Computed values

compound  space group  system  method  remark  lower limit of the stable charge states [e]
PbZrO3  Pbam  S on O's site, on the 4f site with 2 Zr neighbours at a mean 2.05 Å  HSE06  a charge may not be stable; a lower state may be missing; a further charge may be stable  -2